Computed values

PET-MAD-S 1.6 (machine-learned potential) gives copper germanium telluride (Cu2GeTe3) (Immm) (remark: without LO-TO splitting) a top optical phonon of 134 cm⁻¹.
GGA-PBEsol gives BiYO4 (I41/amd) (under biaxial strain of -2.4% in the (001) plane) (remark: doubtful) a hole mass (harmonic mean over directions) of 0.629 m_e.
SevenNet-0 (machine-learned potential) gives V15Co (Cmmm) (remark: doubtful: it relaxed to a cell whose proportions differ from the given one's by over 8%) an energy of formation of 0.0 eV per atom.
MACE-MPA-0 (machine-learned potential) predicts that CoFeHf2 (P4/mmm) has a volume of 15 Å³ per atom.
WC predicts that AuCaBa6 (I4/mmm) (remark: doubtful: it includes the strain energy of another functional's geometry) has an energy of formation of 0.1 eV per atom.
rev-vdW-DF2 gives AlPt2Ti (P4/mmm) (under biaxial strain of -3% in the (001) plane) a lowest optical phonon at the zone centre (negative if imaginary) of 76.19 cm⁻¹.
GGA-PBEsol gives AlKSe2 (I4/mcm) an onset of strong absorption (10 per μm) of 3.675 eV, a reflectance at 589 nm of 19.41 %, a refractive index at 589 nm of 2.575, an extinction coefficient at 589 nm of 0.000, a refractive index at 193 nm of 1.948 and an extinction coefficient at 193 nm of 2.060.
r²SCAN0 gives PtHfS4 (P1) a computed band gap of 2.6 eV.
rVV10 gives C6Cl4O2 (P21/c) a computed smallest direct gap of 1.329 eV.
r²SCAN gives IrFeSc2 (P4/mmm) a density of states within about 0.2 eV of the Fermi level of 0.818 states/eV per atom, a mean Fermi velocity of 3.560 10⁵ m/s, a spin polarisation near the Fermi level of -55.01 % and a largest spin moment on one atom of 2.618 μB.
BEEF-vdW predicts that Al2NbZr3C2 (P3m1) has a density of states within about 0.2 eV of the Fermi level of 0.387 states/eV per atom.
GGA-PBEsol gives Ru2CaBGe2 (P4/mmm) (remark: without LO-TO splitting) a top optical phonon of 577 cm⁻¹.
r²SCAN+SOC gives Sn2Hf2C3O (R-3m) (15 GPa) a volume of 12 Å³ per atom.
HSE06+D3(BJ) predicts that C5H5BO4 (P21/c) (under biaxial strain of -1.2% in the (001) plane) (remark: doubtful) has a mean electron mass of 5.02 electron masses.
PET-MAD-S 1.6 (machine-learned potential) predicts that Ag4In4S6TeSe (P1) has a volume of 26 Å³ per atom.
r²SCAN gives Cs6TeSO8F2 (F-43m) (under biaxial strain of +3% in the (111) plane) a mean electron mass of 0.89 electron masses.